Q: What does r2SCAN+rVV10 give for monoclinic Ge31MoAsTe7Se24 in Cm?
A: The mass density is 5.66 g/cm3, the energy relative to competing phases is 101 meV per atom, the atomization energy per atom is 3.51 eV per atom and the total density of states (TDOS) at E_F is 0.00 per eV per atom.

When BaO (Fm-3m) is measured, the cohesive energy is 984 kJ/mol (heats of formation). When BaO (rock salt, Fm-3m) is measured, the density is 5.992 g/cm³ (298 K, X-ray density).
Task: estimate the r2SCAN+rVV10 result for hexagonal BaO in P63/mmc.
Answer: mass density 6.17 g/cm3, energy relative to competing phases 8 meV per atom and atomization energy per atom 5.36 eV per atom

Task: estimate the r2SCAN result for SrPdBN in P4/nmm.
Answer: mass density 6.13 g/cm3, energy relative to competing phases 16 meV per atom, atomization energy per atom 5.20 eV per atom and total density of states (TDOS) at E_F 0.05 per eV per atom

Task: estimate the r2SCAN result for monoclinic UCa3O6 in P21/c.
Answer: mass density 5.34 g/cm3, energy relative to competing phases 25 meV per atom and atomization energy per atom 6.27 eV per atom

Q: What does r2SCAN give for Cd2Zn3Se3S2 in Cmc21?
A: The mass density is 5.06 g/cm3, the energy relative to competing phases is 31 meV per atom and the atomization energy per atom is 2.84 eV per atom.

Task: estimate the r2SCAN+rVV10 result for CsTaW3Te2S6 in P63/mmc.
Answer: mass density 6.53 g/cm3, energy relative to competing phases 10 meV per atom and atomization energy per atom 5.34 eV per atom

Q: What does r2SCAN+U give for tetragonal Sc2NiO4 in P4122?
A: The mass density is 4.32 g/cm3 and the energy relative to competing phases is 82 meV per atom.

In the lab, AlScO3 (perovskite, Pnma) shows a density of 4.28 g/cm³.
Task: estimate the r2SCAN result for rhombohedral AlScO3 in R3c.
Answer: mass density 4.08 g/cm3, energy relative to competing phases 55 meV per atom and atomization energy per atom 6.76 eV per atom

Q: What does r2SCAN give for triclinic V16Zn6GdKO48 in P1?
A: The mass density is 3.99 g/cm3 and the atomization energy per atom is 5.54 eV per atom.

Q: What does r2SCAN give for rhombohedral Ti3La4O12 in R-3?
A: The mass density is 6.32 g/cm3, the energy relative to competing phases is 9 meV per atom and the atomization energy per atom is 7.01 eV per atom.

Task: estimate the r2SCAN result for hexagonal Al2Zn3Ca in P6/mmm.
Answer: mass density 4.48 g/cm3, energy relative to competing phases 45 meV per atom, atomization energy per atom 2.53 eV per atom and total density of states (TDOS) at E_F 0.24 per eV per atom

Task: estimate the LAK result for monoclinic Mg15Sr32SiP32 in Cm.
Answer: mass density 3.19 g/cm3

When Hf0.5Ti0.5O2 (Pbcn) is measured, the density is 7.21 g/cm³.
Task: estimate the r2SCAN result for orthorhombic ordered Hf0.5Ti0.5O2 in P21212.
Answer: mass density 7.15 g/cm3, energy relative to competing phases 44 meV per atom and atomization energy per atom 7.25 eV per atom

Task: estimate the r2SCAN result for palmierite-type V2Sr3O8.
Answer: mass density 4.48 g/cm3, energy relative to competing phases -90 meV per atom and atomization energy per atom 6.01 eV per atom

Q: What does r2SCAN give for cubic In2CaO4 in Fd-3m?
A: The mass density is 5.55 g/cm3, the energy relative to competing phases is 15 meV per atom and the atomization energy per atom is 4.84 eV per atom.

Q: What does LAK give for cubic ZnAg2Cl4 in Fd-3m?
A: The mass density is 4.18 g/cm3.